DFT results

HSE06 predicts that triclinic Hf$_{2}$Ti$_{3}$GeO$_{12}$ (P$\bar{1}$, #2) (temperature: 300) has a lattice thermal conductivity in its best direction at 300 K by the Boltzmann equation in HSE06 of 3.61 W/(m K), a mean lattice thermal conductivity with one isotope of each element at 300 K by the Boltzmann equation in HSE06 of 2.79 W/(m K), a share of the heat-carrying phonons' scattering that is by four-phonon collisions at 300 K by the Boltzmann equation in HSE06 of 7.0 %, a free path beyond which half of the heat is carried at 300 K by the Boltzmann equation in HSE06 of 9.6 nm, a lattice thermal conductivity along a at 300 K by the Boltzmann equation in HSE06 of 2.31 W/(m K) and a lattice thermal conductivity along b at 300 K by the Boltzmann equation in HSE06 of 3.61 W/(m K).

r²SCAN+DMFT at 600 K, paramagnetic, with an assumed rate for phonons gives orthorhombic NaLaRh$_{2}$O$_{6}$ (Pmn2$_{1}$, #31) (double counting: following, bands: r2scan, kelvin: 600) (remark: with mostly assumed scattering) a resistivity at 600 K by DMFT of 228 μΩ cm.

r²SCAN gives rhombohedral Li$_{3}$Nb$_{2}$N$_{4}$ (R$\bar{3}$m, #166) a formation energy of -1.0 eV/atom.

r²SCAN predicts that orthorhombic Ge$_{4}$Se (Immm, #71) has a magnetic moment of 0.0 μB/atom.

r²SCAN+U+rVV10 predicts that rhombohedral Li$_{2}$VF$_{6}$ (R$\bar{3}$, #148) has a density of 3.02 g/cm³ and an energy above competing phases of 84 meV/atom.

r²SCAN gives rutile WO$_{2}$ a least plasma energy over polarisations of 3.24 eV, a ratio of the second-greatest to the greatest of the three principal plasma energies of 0.57, a share of sunlight that a flat surface absorbs of 37 % and a transmittance of daylight through a film 20 nm thick of 24 %.

strained cells' levels (r²SCAN, without spin-orbit coupling) gives triclinic NaMoO$_{2}$ (P$\bar{1}$, #2) (temperature: 900, bands: hse06, carriers: electrons, doping: 19) an electrons' deformation potential of 1.3 eV.

HSE06 predicts that rhombohedral Tl$_{3}$IO$_{6}$ (R3, #146) has a calculated least direct gap of 3.05 eV and a calculated band gap with spin-orbit coupling of 2.77 eV.

Boltzmann equation in PET-MAD, on a structure that the potential relaxed and DFT didn't predicts that tetragonal Zn$_{2}$SeS (P$\bar{4}$m2, #115) (temperature: 300) has a share of the lattice thermal conductivity that is tunnelling between modes at 300 K by the Boltzmann equation in a learned potential of 0.00 %, a share of the heat-carrying phonons' scattering that is by four-phonon collisions at 300 K by the Boltzmann equation in a learned potential of 13.0 %, a free path beyond which half of the heat is carried at 300 K by the Boltzmann equation in a learned potential of 318.6 nm, a lattice thermal conductivity along a at 300 K by the Boltzmann equation in a learned potential of 20.62 W/(m K), a lattice thermal conductivity along b at 300 K by the Boltzmann equation in a learned potential of 20.62 W/(m K) and a lattice thermal conductivity along c at 300 K by the Boltzmann equation in a learned potential of 18.88 W/(m K).

r²SCAN gives Zr8Ta3SbO26 (Pnc2) a volume of 11 Å³/atom.

HSE06 gives tetragonal HgZnTe$_{2}$ (I$\bar{4}$2d, #122) a calculated least direct gap of 1.05 eV.

r²SCAN gives monoclinic Te$_{2}$Se (P2/c, #13) a volume of 36 Å³/atom.

r²SCAN+U predicts that tetragonal MoO$_{2}$ has a formation energy of -2.1 eV/atom. When it is measured, the formation enthalpy is -130 kcal/mol (tetragonal, TiO2 type, 298 K).

r²SCAN+rVV10 gives hexagonal Tl$_{3}$TaS$_{2}$ (P$\bar{6}$m2, #187) a density of 10.06 g/cm³, an energy above competing phases of 20 meV/atom, a cohesive energy of 4.26 eV/atom and a states at Fermi level of 0.43 per eV per atom.

Eliashberg theory (on r²SCAN's linear response, with PBEsol's spin-orbit correction) gives Nb5TlPb2Te2 (P4/mmm) (spin-orbit: if heavy) a coherence length without defects in r2SCAN, with any correction for spin-orbit coupling of 17 nm, a spread of the superconducting gap over the Fermi surface in r2SCAN, with any correction for spin-orbit coupling of 78 %, a product of λ and the phonons' mean square energy in r2SCAN, with any correction for spin-orbit coupling of 232 meV² and a thermodynamic critical field at 0 K of 153 mT.

HSE06+D3 gives orthorhombic CsCdAlSb$_{2}$ (Pnma, #62) a magnetic moment of 0.0 μB/atom.